Calculated properties

| Crystal | Space group | Case | Theory | Remark | Result |
|---|---|---|---|---|---|
| bare Cu(100) slab | - | C atom (bonded to H, O and 2 C) of intact adsorbed iPrOH, adsorbed at a surface density of 0.99 × 10¹⁴ per cm² | r2SCAN+rVV10 | - | carbon–hydrogen bond length 1.10 Å; carbon–oxygen bond length 1.47 Å; length of the C–C bond 1.51 Å; height z (z = 0 at the top heavy atom of the adsorbate-free surface) 2.9 Å |
| a shorted capacitor of polar (Pca21) ZrO2 (001) between Ti-ended TiN(111) electrodes | - | 8 cation planes thick, rock-salt TiN strained to fit the film, abrupt single-domain model, polarization counted from cubic fluorite, with 1/2 O removed for each outermost cation at its top interface, polarized away from the top interface | spin-polarized r2SCAN+rVV10 on geometries relaxed without spin | not checked against measurements; includes any change in the interface's reconstruction | relative formation energy ΔE<sub>f</sub> (stoichiometric interface as zero, O<sub>2</sub> reservoir at 0 K, uncorrected) 5.49 eV per O removed |
| WN | Pm-3m, No. 221 | Cd dissolved, chemical-potential range limited by precipitation of the pure elements or by vacancies forming spontaneously, without other compounds as competing phases | DFT-r2SCAN | not checked against measurements | activation energy for interstitial diffusion at equilibrium under W-rich conditions, referenced to the most stable site 5.27 eV; activation energy for interstitial diffusion at equilibrium under N-rich conditions, referenced to the most stable site 6.23 eV |
| polar orthorhombic (Pca21) Hf0.5Zr0.5O2 with N on 3.12% of the anion sites and compensating vacancies on 1.56% of the O sites | - | (111) film at 0% biaxial strain, one quasi-random Hf16Zr16O61N2 cell, uniform polarization reversal with the polar and spacer layers swapping roles | r2SCAN+rVV10 | this method missed its lab check; real films switch at far lower fields | intrinsic coercive field for forward switching, from the steepest slope of the energy path 12.5 MV/cm; intrinsic coercive field from the maximum slope of the switching path, backward 8.8 MV/cm |
| monoclinic ZrO2 | P21/c | Ru on Zr's site, charge -3, spin 1/2, about C1 symmetry, nucleus: O with 2 Zr at 1.92 to 2.00 Å, 2.89 Å from the atom with the most spin | DFT-HSE06 | this charge is never the stable one | isotropic ¹⁷O hyperfine constant A<sub>iso</sub> -1.98 MHz; anisotropic ¹⁷O hyperfine coupling constant b (A∥ = a + 2b) -0.63 MHz; spin density integrated over the atom's Voronoi cell 0.004 electrons; atomic p spin population ρ<sub>p</sub> (PAW sphere) 0.001 electrons |
| splitting of surface-bound IrCl(CO)<sub>3</sub> into surface-bound Ir(CO)<sub>3</sub> and Cl on the Al/Ir-terminated (110) face of IrAl already carrying 5.9 CH<sub>3</sub> adsorbates per square nanometer | - | surface cell area 1.02 nm² | rev-vdW-DF2 | this method missed its lab check on clean surfaces' barriers; the saddle has no imaginary mode on a rigid slab | forward barrier E<sub>a</sub>,fwd, referenced to the adsorbed reactant 0.36 eV; transition-state level on the energy profile, with the gas-phase reactant as zero -2.27 eV |
| WC-type TaN | - | carbon–vacancy pair moving on the nitrogen sublattice, path: the lowest for long-range travel within one plane | DFT-PBEsol | a rival form or path lies close; a doubtful electronic state; not checked against measurements | lowest principal value of the migration dipole tensor, P<sub>saddle</sub> − ⟨P<sub>ground</sub>⟩ with the ground state averaged over its orientations (positive when it dilates the lattice) -4.6 eV; second-largest eigenvalue of the migration dipole tensor P<sub>sad</sub> − ⟨P<sub>gs</sub>⟩, ground state averaged over its orientations, positive sign for dilation 2.3 eV; maximum eigenvalue of the elastic dipole difference P<sub>saddle</sub> − ⟨P<sub>gs</sub>⟩, with ⟨ ⟩ the average over orientations (positive = expansive) 14.3 eV |
| single indium adatom on 4H-SiC(0001) bearing one H on each top Si atom | - | - | rev-vdW-DF2 | the same calculation in r2SCAN+rVV10 missed its lab check on barriers | hopping barrier along the easiest diffusion direction 0.018 eV |